At the WC level, VIrRh₂ (#123) (remark: doubtful: it includes the strain energy of another functional's geometry) shows a ΔE_mix vs. Pm3̄m VIr₃ and Pm3̄m VRh₃ of -5.758 meV atom⁻¹.